DFT results

[vdW-DF-cx] rhombohedral As2SeTe2 (space group R-3m): volumetric mass density = 6.23 g cm⁻³
[r2SCAN meta-GGA] orthorhombic PtSSb (space group Pmn21): volumetric mass density = 9.14 g cm⁻³, E_compound − E_competing phases = 63 meV/atom, cohesive energy of the solid = 4.15 eV/atom, electronic density of states at the Fermi level N(E_F) = 0.55 per eV per atom